Formula, Symmetry, System, Functional, Remark, Formation energy [eV per atom], experiment
Ba2TiNbTe6, P-3m1, -, SevenNet-0 (machine-learned potential), -, -1.05, -
CoFeIrSi, #216, -, MACE-MPA-0 (machine-learned potential), -, -0.31, -
CuSi3, #187, -, GGA-PBE, -, 0.37, -
ZnAlInO4, #160, -, SevenNet-0 (machine-learned potential), -, -2.07, -
SnSi4C5, I-4, -, PET-OMat-S (machine-learned potential), -, -0.03, -
Nb3Mo2C2N3, #38, -, SevenNet-0 (machine-learned potential), -, -0.52, -
CoGe, #166, -, rSCAN, doubtful: it includes the strain energy of another functional's geometry, 0.15, -
Eu5B4P6, #127, -, PBE+U, -, -0.34, -
MgVOF3, C2221, -, PBE+U, -, -3.27, -
ordered AlSe0.75S0.25, -, sheet, PBE+D3(BJ), doubtful: it includes the strain energy of another functional's geometry, -0.67, -
ordered Ba0.5Sr0.5HfO3, #65, -, MACE-MPA-0 (machine-learned potential), -, -3.52, -
Zr3Cu4Ga2, P-62m, -, GGA-PBE, doubtful: it includes the strain energy of another functional's geometry, -0.36, -
TiScC2, #166, -, SevenNet-0 (machine-learned potential), -, -0.63, -
TaTe2, #194, -, r²SCAN+rVV10, doubtful: it includes the strain energy of another functional's geometry, -0.37, -
NiPt2CoSi2, #166, -, GGA-PBE, doubtful: it includes the strain energy of another functional's geometry, -0.19, -
LiBiSe2, R3m, -, GGA-PBE, doubtful: it includes the strain energy of another functional's geometry, -0.58, -
Co4NdSrO7, #5, -, PBE+U, -, -2.04, -
FeMgO2, #123, -, GGA-PBEsol, doubtful: it includes the strain energy of another functional's geometry, -1.62, -
Ga2Al2AsSb3, R3m, -, DFT-LDA, doubtful: it includes the strain energy of another functional's geometry, -0.18, -
ZrMoS4, P-6m2, -, BLYP, doubtful: it includes the strain energy of another functional's geometry, -0.96, -
TlI3, #139, -, PBE+D3(BJ), -, -0.55, -
Co3CaK4F12, #2, -, PBE+U, -, -2.93, -
SnSi2, #139, -, GGA-PBEsol, -, 0.29, -
Mg3Cd2Zn3S8, Cmm2, -, GGA-PBEsol, -, -0.98, -
ordered Ni2Si0.5Ge0.5, #187, -, GGA-PBEsol, -, -0.46, -
Ti2SrB2O7, #155, -, r²SCAN, -, -2.87, -
zinc-blende Si0.5Ge0.5, #216, -, GGA-PBE, -, 0.03, -
TiCr3O6, R3, -, DFT-LDA, doubtful: it includes the strain energy of another functional's geometry, -2.48, -
NbVO4, #65, -, SCAN, doubtful: it includes the strain energy of another functional's geometry, -2.84, -
Ge2Ga2Te5, #164, -, PET-OMat-S (machine-learned potential), doubtful: it includes the strain energy of another functional's geometry, -0.13, -
ordered Ge0.25Si0.75O2, #143, -, r²SCAN, -, -2.71, -
tetragonal TiSrO3, -, -, GGA-PBEsol, doubtful: it includes the strain energy of another functional's geometry, -3.23, TiSrO3 (Pm-3m): formation enthalpy = -400.9 kcal/mol (298 K)